Calculated properties

When a surface Ti atom (bonded to 4 O, and to 2 F of the adsorbate; 0.6 Å below the adsorbate-free surface's top heavy atom) beside reacted F2 (split into 2 × F (on Ti)) on bare TiO2 anatase (101) surface (adsorbate coverage of 0.86 per nm²) is calculated with PBEsol ΔSCF on r2SCAN+rVV10 geometries (remark: its lab check passed, but had no case like this; other products may be lower; less sure, as electrons probably drifted into a level that the hole pulls down; less sure for a transition metal in a compound), the Ti 2p3/2 binding energy shift relative to the substrate peak is 0.57 eV.
We ran r2SCAN ΔSCF on r2SCAN+rVV10 geometries on a surface Ti atom (bonded to 5 N, and to O of the adsorbate; 0.1 Å below the adsorbate-free surface's top heavy atom) beside intact adsorbed AlMe2(OiPr) on bare TiN(100) (coverage 0.86 per nm²) (remark: its lab check passed, but had no case like this) and found that its Ti 2p3/2 binding energy shift relative to the substrate peak is 0.20 eV, its initial-state contribution to the substrate-referenced titanium 2p3/2 binding-energy shift is 0.28 eV and its screening component of the substrate-referenced titanium 2p3/2 binding-energy shift is -0.08 eV.
When a surface Ti atom (bonded to 8 Si, and to Cl of the adsorbate; 0.1 Å above the adsorbate-free surface's top heavy atom; one of 2 alike) beside reacted SiH2Cl2 (split into SiH2 (on Si and Ti) and 2 × Cl (on Ti)) on clean C54 TiSi2(001) surface (adsorbate coverage of 0.64 per nm²) is calculated with r2SCAN ΔSCF on r2SCAN+rVV10 geometries (remark: its lab check passed, but had no case like this; the thin slab distorts; the surface is metastable, as it has a lower form; other products may be lower), the Ti 2p3/2 binding energy shift relative to the substrate peak is 0.89 eV, the initial-state contribution to the substrate-referenced titanium 2p3/2 binding-energy shift is 1.14 eV and the screening component of the substrate-referenced titanium 2p3/2 binding-energy shift is -0.25 eV.